Calculated properties

formula & system & method & remark & isotropic ¹⁷⁷Hf hyperfine coupling a [MHz] & axial ¹⁷⁷Hf hyperfine coupling b (A∥ = a + 2b) [MHz] \\
\hline
ferroelectric orthorhombic hafnium(IV) oxide & interstitial H atom adjacent to interstitial O, charge 0, spin 1/2, about C1 symmetry, nucleus: Hf with 8 O at 2.09 to 2.58 Å, 2.12 Å from the atom with the most spin & DD-PBE0 on HSE06 geometries & this charge is never the stable one; the electron may be partly the host's own; the isotropic part lacks core polarization & -11.8 & 0.60 \\